We ran LAK on r2SCAN geometries on an O atom (bonded to 1 In and 3 Ga; to 3 Ga without the defect; 2.62 Å from the defect) at an O vacancy holding two H (charge +2; as one H on metal and a hydroxyl; the missing O was bonded to 2 In, 1 Ga and 1 Zn; nearest metals Zn at 1.8 Å, Ga at 1.9 Å, In at 2.8 Å, In at 2.8 Å and In at 3.2 Å) in amorphous multicomponent oxide with In, Ga and Zn cations in a mole ratio of 3:2:1 (remark: such values missed their lab check; a learned potential made the glass; the sign means little, as η is near 1) and found that its ¹⁷O quadrupolar coupling constant C_Q is 3.66 MHz. We ran rev-vdW-DF2 on an ordered monolayer of the thiol C12H26S (R-SH → RS* + ½ H2, R = dodecyl) on bare Ni(111) surface (areal density 3.85 nm⁻², 1-molecule supercell) (remark: this kind of calculation missed its lab check; such tilts were far too large) and found that its off-normal tilt of the molecular chains is 47 °. We ran rev-vdW-DF2 on germanium adatom on a free-standing trigonal-prismatic (2H) MoTe2 monolayer (remark: not checked against measurements) and found that its binding energy of the free neutral atom to the sheet (positive if bound) is 1.29 eV. We ran r2SCAN+rVV10 on a gain peak (mostly the antisymmetric N-C stretch of CH3 bonded to N) in the infrared difference spectrum (after less before, reacting groups only, field normal to the surface, 20 cm-1 line width) of the step O-SiMe3* + Sn(NMe2)4 → O-Sn(NMe2)3* + SiMe3(NMe2) (earlier: SiMe3(NMe2) binds at O-H and loses NMe2 as HNMe2) on α-cristobalite SiO2(101) with 4.9 single silanols per nm² (1.6 nm² cell) (remark: not checked against measurements; the product may have lower forms) and found that its height-matched single-line IR intensity gained per simulation cell is 53 km/mol. When an O atom (bonded to 3 Ga; 3.59 Å from the defect) at an O vacancy (charge 0; the missing O was bonded to 3 Ga; nearest metals Ga at 1.4 Å, Ga at 1.8 Å, Ga at 2.2 Å, Ga at 2.8 Å and Ga at 3.0 Å) in amorphous Ga2O3 (a-Ga2O3) is calculated with LAK on r2SCAN geometries (remark: such values missed their lab check; a learned potential made the glass), the ¹⁷O quadrupolar coupling constant C_Q is 4.27 MHz. When the recoil ejection of SiF from the surface of dimerized Si(100) (2×1) carrying 0.8 F atoms/nm² on former Cl sites of an adlayer of one Cl per dimer atom (T = 0 K, supercell area 1.18 nm², outward normal recoil of the whole SiF species, with its Si atom 1.95 Å deeper than the topmost atom and 3 Si–Si bonds to the surface) is calculated with HSE06 on r2SCAN geometries (remark: the same calculation in r2SCAN missed its lab check on differences between elements' cohesive energies), the single-point removal energy of neutral SiF with no geometry optimization is 6.30 eV. When B interstitial at the coincidence-site interface between θ-CuAl2(001) (Al-terminated) and WC-type TaN(0001) (Ta-terminated) (1 solute per 1.08 nm², 3:15 surface unit cell match, twist angle 15°, TaN strain 0.1% and -3.7%) is calculated with r2SCAN (remark: this method missed its lab check; an idealized interface, with no sites tried inside the TaN; the fracture surfaces are metastable; may depend strongly on the coverage; the host has moments that may be an artifact; the conductor would break within itself first), the Rice-Wang change in cleavage work per impurity atom (negative when embrittling), impurity left on the CuAl2 side of the cleaved interface is -0.54 eV and the solute-induced change in the work of separation per unit area, with the solute left on the CuAl2 fracture surface is -0.08 J m⁻². We ran r2SCAN with HSE06 band edges on P in an interstitial position in Zn2SnO4 (P4122) (remark: a lower state may be missing; a further charge may be stable) and found that its most positive stable charge is 5 e and its lowest stable net charge is 0.00 e. We ran PBEsol on the band of the bend of OH bonded to two Zr (the 2nd highest in wavenumber of 4 such; 4 modes per cell) on ZrO2(001) (monoclinic, hydroxylated, 7.5 bridging OH/nm²) (cell area 1.1 nm²) (remark: such values missed their lab check in r2SCAN+rVV10) and found that its harmonic vibrational frequency (intensity-weighted average) is 657 cm-1. We ran HISS on an S vacancy with added 2 F near the interface of amorphous HfO2 on monolayer WS2 (1.5 Å into the monolayer WS2 from interface 1) (remark: one site in one model; includes a wider rearrangement of the stack; the same calculation in HSE06 missed its lab check) and found that its trap level Et(0/-1) measured from EV of the WS2 monolayer is 1.35 eV and its trap level Et(-1/-2) measured from EV of the WS2 monolayer is 2.11 eV. We ran r2SCAN+rVV10 on Mn diffusion along the coincidence interface of Cu(111) with two sheets of 2H-MoS2 (19:12 coincidence cell, rotation angle 6.6°, MoS2 strained by -0.2% and -0.2%) (remark: the same calculation in r2SCAN missed its lab check; an idealized interface) and found that its E_seg relative to the most stable bulk Cu site (negative = bound) is -0.05 eV. We ran HISS on P at a substitutional site adjacent to P at a substitutional site in Ge-I (spin magnetic moments of 0 and 1 μB in charge states +2 and +1, respectively) (remark: the pair isn't bound at some charges; from an extrapolated curve; such barriers missed their lab check, and real ones can be far lower) and found that its classical activation energy for electron capture at charge +2, from the CC diagram is 0.09 eV, its nonradiative electron capture barrier in the Marcus approximation, charge state +2 before capture is 0.03 eV and its Marcus hole-capture barrier, q = +1 is 0.01 eV. We ran HSE06 on Fe on the Si site in zinc-blende Si0.5Ge0.5 (F-43m) (ordered alloy, ground-state structure in each charge state) (remark: the spin is unsure; not checked against measurements) and found that its relaxation volume in charge state 0 is 3.4 Å3, its dE_f/dε for biaxial strain in the (001) plane, tension positive, q = 0 is -24 meV/%, its rate of change of the formation energy with uniaxial-stress tensile strain along [110], q = 0, lowest value over orientations is -38 meV/% and its strain derivative of the defect formation energy for uniaxial stress along [110] (tensile strain positive), charge state 0, maximum over defect orientations is 15 meV/%. When Si in an interstitial position in ordered GeSe0.25S0.75 (P-1) (ordered phase of the alloy, optimal growth conditions for incorporation, Si chemical potential -1.06 eV relative to its elemental reference) is calculated with r2SCAN+rVV10 with HSE06 band edges (remark: a lower state may be missing; not checked against measurements), the defect formation energy of the +4 charge state for EF at the valence band edge is 1.39 eV, the defect formation energy of the +3 charge state for EF at the valence band edge is 1.55 eV, the defect formation energy of the +2 charge state for EF at the valence band edge is 1.65 eV, the defect formation energy of the +1 charge state for EF at the valence band edge is 2.53 eV, the defect formation energy of the 0 charge state for EF at the valence band edge is 3.25 eV and the defect formation energy of the -1 charge state for EF at the valence band edge is 3.99 eV. We ran r2SCAN on Ru migration by the interstitial mechanism in wurtzite BeO (P63mc) (path: the lowest for long-range travel within one plane, charge +1) (remark: a rival form or path lies close; the supercell may bias an open shell's anisotropy; not checked against measurements) and found that its slope of migration energy vs. tensile biaxial strain in the (001) plane is -96 meV/%, its (∂Em/∂ε)_min over orientations, uniaxial stress along [100], tension positive is -116 meV/% and its maximum strain derivative of the migration barrier over orientations, uniaxial stress along [100] (tensile strain positive) is 11 meV/%. When a Zn atom (bonded to 5 O; to 6 O without the defect; 2.67 Å from the defect) at an O vacancy holding one H (charge +1; as H on metal; the missing O was bonded to 2 In and 2 Zn; nearest metals In at 1.8 Å, In at 2.1 Å, Zn at 2.4 Å, Zn at 2.7 Å and Zn at 2.9 Å) in amorphous multicomponent oxide with In, Ga and Zn cations in a mole ratio of 5:1:6 is calculated with r2SCAN (remark: not checked against measurements; a learned potential made the glass; includes a lasting rearrangement of the glass; without the cell's charged background, about 0.2 eV higher per unit of positive charge; with the core hole its sign may differ), the Zn 1s binding energy shift in the initial-state approximation, relative to the Zn mean in the pristine film is 0.14 eV and the initial-state Zn 1s core-level binding energy shift relative to the same atom in the defect-free structure is 0.38 eV. We ran HSE06 ΔSCF on r2SCAN geometries on an In atom (neighbours O at 2.04, 2.16, 2.39 and 2.51 Å; H at 1.73 Å; nearest metal In at 3.19 Å; 1.73 Å from the defect) at an O vacancy holding one H (charge -1; as H on metal; the missing O was bonded to 2 In and 1 Ga; nearest metals In at 2.0 Å, Ga at 2.2 Å, In at 2.3 Å, In at 3.4 Å and Ga at 3.6 Å) in amorphous multicomponent oxide with In, Ga and Zn cations in a mole ratio of 3:1:1 (remark: not checked against measurements; a learned potential made the glass; metals trap two of the electrons, and in HSE06 such forms are almost never as stable as charge +1; without the cell's charged background, about 0.2 eV higher per unit of positive charge) and found that its In 3d BE shift vs. mean In BE of the defect-free film is 0.26 eV. When Mo on the Ta site in ferroelectric SrBi2Ta2O9 (each chemical potential set to the energy per atom of the pure element) is calculated with rev-vdW-DF2 with HSE06 band edges (remark: not checked against measurements), the defect formation energy at mid-gap is 2.70 eV and the defect charge state q (EF at midgap) is 1 e. We ran r2SCAN+rVV10 on zinc- and tungsten-codoped wurtzite GaN, with 6.25% and 2.08% of cation sites occupied, respectively (stress-free, one Ga44Zn3WN48 SQS, most favourable unconstrained ferroelectric reversal path identified in a cell of 48 f.u.) (remark: not checked against measurements) and found that its energy barrier for polarization reversal is 110.1 meV per formula unit. When the reaction In* + F* + iPrOH(g) → In(OiPr)* + HF(g) at a top In atom (originally bonded to 3 O and 3 F) on fluorinated bixbyite In2O3(111), with 3.4 F per nm² (1.78 nm² cell) is calculated with RPBE//r2SCAN+rVV10 (remark: not checked against measurements), the ΔE_uptake of the ligand is 0.42 eV. We ran rev-vdW-DF2 on an ordered monolayer of the phosphonic acid C7H9O3P (R-PO(OH)2 → RPO3H* + ½ H2, R = benzyl) on pristine (110) face of RuAl (areal density 3.99 nm⁻², 2-molecule supercell) (remark: not checked against measurements; r2SCAN+rVV10's magnetism here may be an artefact) and found that its monolayer formation energy per molecule from the uncoated substrate and the vapor (negative values favorable) is -2.31 eV, its grafting energy per unit area from the vapour onto the ungrafted surface (negative = favourable) is -9.2 eV/nm² and its WF of the uncoated surface is 4.95 eV. When TiF4 adsorbed on Al-terminated γ-TiAl(110) precovered with 17.5 Al per nm² (surface cell area 1.37 nm²) is calculated with RPBE//rev-vdW-DF2 (remark: the same calculation in rev-vdW-DF2 missed its lab check on clean surfaces), the surface binding energy of the adsorbate, Eb (negative if bound) is -0.49 eV and the E_ads − E_ads(clean surface), positive if weaker is 1.00 eV. We ran PBEsol on r2SCAN+rVV10 geometries on a free-standing (0001) film of 6 cation layers cut from hexagonal (P-3m1) La2O3 (indexed on a 3.9 × 3.9 × 6.1 Å cell, 2×2 cell, bare, doped with 2 Sr for La and 1 O vacancy per 53 Å² cell, dopants in the second cation layer) (remark: the same calculation in r2SCAN+rVV10 missed its lab check) and found that its segregation energy relative to the film centre, negative if favourable is 0.004 eV per Sr. When the reaction O-H* + Mn(iPr-amd)2 → O-Mn(iPr-amd)* + HiPr-amd (first ligand exchange; iPr-amd = N,N'-diisopropylacetamidinato) on hydroxylated m-HfO2(-111) with 2.3 terminal and 2.3 bridging OH groups per nm² (1.31 nm² surface cell) is calculated with rev-vdW-DF2//r2SCAN+rVV10 (remark: r2SCAN+rVV10 missed its lab check on barriers; a barrierless path may exist; crowded by its periodic images), the activation energy from the adsorbed state is 0.22 eV, the ΔETS with reactants at infinite separation as reference is -1.22 eV and the reverse barrier height with respect to the products in their adsorbed state is 0.42 eV. When P on the Al site in ordered AlSb0.75As0.25 (P-43m) (ordered alloy) is calculated with r2SCAN+rVV10 with HSE06 band edges, the lowest stable net charge is 0.00 e. We ran r2SCAN (VASP) on O_N at the (111) intrinsic stacking fault in AlN (F-43m) (in the q = +1 charge state) (remark: not checked against measurements; uncertain by about 0.02 eV from the potential step across the fault) and found that its dopant segregation energy at the site closest to the fault plane, taken from the side of the polar fault with the lower dopant energy, negative values meaning segregation is favored is 0.318 eV and its dopant segregation energy at the most favorable site near the fault, taken from the side of the polar fault with the lower dopant energy, negative values meaning segregation is favored is -0.003 eV. When the recoil ejection of H from the surface of amorphous Si2N2O with 1.7 NH2, 3.4 OH and 3.4 NH per nm² (T = 0 K, cell area A = 1.18 nm², outward recoil ⊥ surface, H bound to 1 surface O, height −1.06 Å relative to the topmost atom) is calculated with r2SCAN (remark: not checked against measurements; a learned potential made the glass), the unrelaxed removal energy of neutral H (all atoms fixed) is 5.34 eV. We ran r2SCAN on InN (P63mc) (wurtzite) and found that its lattice constant a is 3.547 Å and its cell length c is 5.722 Å. We ran LAK on r2SCAN geometries on a Ga atom (bonded to 4 O at 1.84 to 1.87 Å) in amorphous multicomponent oxide with In, Ga and Zn cations in a mole ratio of 4:1:1 (quenched, defect-free, sample ID 7) (remark: such values missed their lab check; a learned potential made the glass) and found that its ⁷¹Ga C_Q is -17.8 MHz. When Mg on Si's site next to interstitial F in 4H-SiC (P63mc) (4H polytype, charge -1, C1 but nearly Cs symmetry, local vibrational mode: the 3rd highest of 6 found about its light atoms, mostly of atoms other than the defect's F and Mg) is calculated with r2SCAN (remark: the structure changed as it relaxed; further local modes may be missing; may lie within the host's longitudinal optical band), the higher of the kinetic energy distribution (KED) fractions for the 2 carbon atoms 2.03 Å from the defect's magnesium is 0.35 and the mode KE fraction on one C at 2.03 Å from defect Mg (lower of 2 values) is 0.27. We ran HSE06 ΔSCF on r2SCAN geometries on a Zn atom (neighbours O at 1.92, 1.94 and 2.27 Å; H at 1.58 Å; nearest metal Zn at 2.73 Å; 1.58 Å from the defect) at interstitial H (charge -1; as H on metal; nearest metals Zn at 1.6 Å, Zn at 2.0 Å, Zn at 2.7 Å, Zn at 2.9 Å and Zn at 3.0 Å) in amorphous Ga-Zn oxide (Ga:Zn = 1:2) (remark: not checked against measurements; a learned potential made the glass; usually not the lowest form at this charge; includes a lasting rearrangement of the glass; without the cell's charged background, about 0.2 eV higher per unit of positive charge) and found that its Zn 2p BE shift vs. mean Zn BE of the defect-free film is 0.41 eV. When diffusion of interstitial Na in V2AlC (P63/mmc) is calculated with optB86b-vdW on r2SCAN geometries (remark: not checked against measurements), the activation energy for migration within the (001) plane is 0.14 eV, the upper bound on the 3D migration barrier is 5.72 eV and the transition-state solution energy of Na, highest saddle, vs. elemental bulk Na is 6.23 eV.